First-principles data

compound  space group  case  method  remark  ²⁹Si isotropic hf coupling (Axx + Ayy + Azz)/3 [MHz]  ²⁹Si dipolar hyperfine coupling T (A∥ = a_iso + 2T) [MHz]
silicon-I  -  substitutional Sb next to N at an interstitial site (Sb_Si–N_i), charge +1, spin 1/2, about Cs symmetry, nucleus: Si with 3 Si at 2.34 to 2.36 Å and 1 Sb at 2.66 Å, 5.89 Å from the atom with the most spin  r2SCAN on HSE06 geometries  sensitive to the k-mesh; the isotropic part lacks core polarization  -86.1  -13.3
3C-SiC  F-43m  vacancy of C next to a vacancy of Si, 3C polytype, charge +1, spin 3/2, about C3v symmetry, nucleus: Si with 4 C at 1.85 to 1.89 Å, 1.85 Å from the atom with the most spin, mean of 3 alike  DD-PBE0 on HSE06 geometries  a state with opposed spins is lower; not HSE06's ground state; the isotropic part lacks core polarization  10.1  0.08
beta-Si3N4  P63/m  C on Si's site next to a vacancy of N, charge -2, spin 1/2, on the N site with 3 Si at a mean 1.74 Å, about C1 symmetry, nucleus: Si with 3 N at 1.80 to 2.03 Å and 1 C at 1.97 Å, 1.97 Å from the atom with the most spin  DD-PBE0 on HSE06 geometries  the isotropic part lacks core polarization  -29.0  1.75
alpha-quartz SiO2  P3221  vacancy of O, charge +1, spin 1/2, about C1 symmetry, nucleus: Si with 4 O at 1.58 to 1.82 Å, part of the defect, 4.45 Å from the atom with the most spin  DD-PBE0 on HSE06 geometries  this charge is never the stable one; the isotropic part lacks core polarization  0.20  -0.27